First-principles data

## cubic CaF₂, O–vacancy complex (O_F–V_F), in the q = 0 charge state
r2SCAN results
remark: such values missed their lab check, which had only other elements
initial-state F 1s binding-energy shift from the perfect crystal (one atom 4.2 Å from the defect's centre): -0.20 eV
initial-state F 1s binding-energy shift from the perfect crystal (one atom 5.6 Å from the defect's centre, the lower in value of 2 sorts there): -0.21 eV
initial-state F 1s binding-energy shift from the perfect crystal (one atom 5.6 Å from the defect's centre, the higher in value of 2 sorts there): 0.20 eV